DFT results

tetragonal Ta-Cr compound Ta<sub>2</sub>Cr in I4/mmm by MS-PBEl -> average volume per atom 15.6 Å^3/atom
cubic calcium hafnium lead oxide CaHfPb<sub>2</sub>O<sub>6</sub> in F-43m by r2SCAN meta-GGA -> ΔH<sub>f</sub> -2.27 eV per atom
hexagonal lanthanum chromium silicide La<sub>2</sub>Cr<sub>3</sub>Si in P6<sub>3</sub>/mmc by MS0 -> density of states N(E) averaged over approximately E<sub>F</sub> ± 0.4 eV 1.085 states/eV per atom
orthorhombic silver tin selenide Ag<sub>2</sub>SnSe<sub>3</sub> in Cmc2<sub>1</sub>, (001) biaxial strain, ε = -1.5% by PET-OMAD-S (machine-learned potential) -> average volume per atom 26.5 Å^3/atom
tetragonal NdSBr in P4/nmm by SevenNet-0 (machine-learned potential) -> single-crystal elastic constant C11 76.80 GPa, single-crystal elastic constant C12 45.22 GPa, single-crystal elastic constant C13 47.45 GPa, single-crystal elastic constant C33 155.7 GPa, single-crystal elastic constant C44 -29.40 GPa
cubic CsMnC<sub>3</sub>N<sub>3</sub> in Fm-3m, ε_[111] = -2.25%, uniaxial by GGA-PBEsol -> calculated electronic band gap 0.00 eV
tetragonal scandium osmium germanide ScOs<sub>2</sub>Ge<sub>2</sub> in I4/mmm by DFT-LDA -> lowest optical phonon frequency at Γ (imaginary shown as negative) 74.98 cm-1
Hf5AlRh4 in P4/mmm by r2SCAN meta-GGA -> density of states N(E) averaged over approximately E<sub>F</sub> ± 0.2 eV 0.756 states/eV per atom
BaCuNiF6 in C2 by GGA-PBEsol -> ΔH<sub>f</sub> -2.30 eV per atom
trigonal Ti-Mo-Cu compound Ti<sub>3</sub>MoCu<sub>2</sub> in P-3m1, at the lattice parameters of Ti<sub>3</sub>MoAl<sub>2</sub> by GGA-PBEsol -> density of states N(E) averaged over approximately E<sub>F</sub> ± 0.2 eV 1.207 states/eV per atom
monoclinic GeMoSe<sub>3</sub>Te in Pm by r2SCAN meta-GGA -> density of states N(E) averaged over approximately E<sub>F</sub> ± 0.2 eV 0.445 states/eV per atom
ScTiCu in P4/nmm by r2SCAN meta-GGA -> average volume per atom 17.4 Å^3/atom